First-principles data

Within HSE, ScGaN2 (space group P4/nmm) (on the lattice of ScAlN2) is found to have a theoretical band gap of 1.40 eV. TiSe2 (space group Pbcn) (-2.4% biaxial strain in the (001) plane) was studied in GFN1-xTB (tight binding) (remark: doubtful: it relaxed to a cell whose proportions differ from the given one's by over 8%), where its lowest optical phonon at the zone centre (negative if imaginary) equals 64.64 cm⁻¹. Au2P2Se3O (space group Cm) was studied in rVV10, where its bulk modulus equals 35 GPa. MnCoNi4 (space group Pmm2) (at 20 GPa) was studied in r²SCAN, where its density of states within about 0.2 eV of the Fermi level equals 0.834 states/eV per atom, its spin polarisation near the Fermi level equals -65.47 % and its largest spin moment on one atom equals 3.425 μB. InAl2P3 (space group No. 156) (+1% isotropic strain within the (0001) plane) was studied in GGA-PBEsol, where its volume equals 22.3 Å³ per atom. Within HSE, Ga2PN (space group P4/mmm) is found to have a volume of 13.2 Å³ per atom. AuInS2 (space group No. 166) was studied in PET-OMAD-S (machine-learned potential), where its bulk modulus equals 64 GPa. Within r²SCAN, ScCo3B (space group No. 221) is found to have a volume of 11.2 Å³ per atom.